DFT results

Crystal & Method & Remark & Result & experiment \\
\hline
Ga$_{0.75}$In$_{0.25}$As/Ga$_{0.125}$Al$_{0.875}$As heterostructure, pseudomorphic on GaAs(001) & HSE06 with spin–orbit coupling & - & electron barrier from the first layer into the second 0.412 eV; hole barrier from the first layer into the second 0.603 eV; computed first layer's gap 0.950 eV; computed second layer's gap 1.96 eV & - \\
In$_{0.6875}$Ga$_{0.3125}$As$_{0.5625}$Sb$_{0.4375}$/Ga$_{0.8125}$Al$_{0.1875}$Sb heterostructure, pseudomorphic on GaSb(001) & HSE06 with spin–orbit coupling & - & electron barrier from the first layer into the second 0.767 eV; hole barrier from the first layer into the second -0.144 eV; computed first layer's gap 0.178 eV; computed second layer's gap 0.800 eV & - \\
Ga$_{0.5}$Al$_{0.5}$As/In$_{0.6875}$Al$_{0.0625}$Ga$_{0.25}$As$_{0.375}$P$_{0.625}$ heterostructure, pseudomorphic on GaAs(001) & HSE06 with spin–orbit coupling & - & electron barrier from the first layer into the second -0.521 eV; hole barrier from the first layer into the second -0.129 eV; computed first layer's gap 1.96 eV; computed second layer's gap 1.31 eV & - \\
Ba0.5Sr0.5HfO3/Ba0.5Pb0.5HfO3 on SrSnO3(001) & a dielectric-dependent hybrid with spin–orbit coupling & this method failed a lab check: barrier for electrons & electron barrier from the first layer into the second -1.15 eV & - \\
Ga$_{0.6875}$In$_{0.3125}$P/Al$_{0.6875}$In$_{0.3125}$P heterostructure, pseudomorphic on Al$_{0.75}$Ga$_{0.25}$As(001) & HSE06 with spin–orbit coupling & - & electron barrier from the first layer into the second -0.234 eV; hole barrier from the first layer into the second 0.368 eV; computed first layer's gap 1.93 eV; computed second layer's gap 2.07 eV & - \\
Al$_{0.9375}$In$_{0.0625}$As/Al$_{0.8125}$In$_{0.1875}$P heterostructure, pseudomorphic on GaAs(001) & HSE06 with spin–orbit coupling & - & electron barrier from the first layer into the second -0.264 eV; hole barrier from the first layer into the second 0.379 eV; computed first layer's gap 1.92 eV; computed second layer's gap 2.04 eV & - \\
GaSb/In$_{0.3125}$Al$_{0.6875}$As$_{0.0625}$Sb$_{0.9375}$ heterostructure, pseudomorphic on In$_{0.3125}$Al$_{0.6875}$As$_{0.0625}$Sb$_{0.9375}$(001) & HSE06 with spin–orbit coupling & - & electron barrier from the first layer into the second 0.624 eV; hole barrier from the first layer into the second 0.396 eV; computed first layer's gap 0.270 eV; computed second layer's gap 1.29 eV & - \\
In$_{0.625}$Al$_{0.1875}$Ga$_{0.1875}$As$_{0.9375}$P$_{0.0625}$/GaSb heterostructure, pseudomorphic on GaSb(001) & HSE06 with spin–orbit coupling & - & electron barrier from the first layer into the second 0.617 eV; hole barrier from the first layer into the second -0.560 eV; computed first layer's gap 0.533 eV; computed second layer's gap 0.589 eV & - \\
In0.75Al0.25As0.75Sb0.25/GaSb on GaSb(001) & HSE06 with spin–orbit coupling & - & electron barrier from the first layer into the second 0.528 eV; hole barrier from the first layer into the second -0.469 eV; computed first layer's gap 0.531 eV; computed second layer's gap 0.589 eV & - \\
Cd$_{0.5625}$Zn$_{0.4375}$Se/Mg$_{0.75}$Zn$_{0.25}$Se heterostructure, pseudomorphic on Zn$_{0.375}$Cd$_{0.625}$Se(001) & HSE06 with spin–orbit coupling & - & electron barrier from the first layer into the second 0.811 eV; hole barrier from the first layer into the second 0.574 eV; computed first layer's gap 1.67 eV; computed second layer's gap 3.05 eV & - \\
ZnSe/Ge heterostructure, pseudomorphic on Ge(110) & HSE06 with spin–orbit coupling & this method failed a lab check: barrier for electrons & electron barrier from the first layer into the second -0.0480 eV & the interface of Ge with ZnSe: conduction band offset = 0.51 eV (in size, average value, amorphous and crystalline Ge, photoemission) \\
AlN/GaN heterostructure, pseudomorphic on Al$_{0.5}$Ga$_{0.5}$N(0001) & HSE06 with spin–orbit coupling & - & electron barrier from the first layer into the second -1.38 eV; computed first layer's gap 5.36 eV; computed second layer's gap 3.29 eV & the interface of AlN with GaN (zincblende): conduction band offset = 1.4 eV (in size, at Gamma point) \\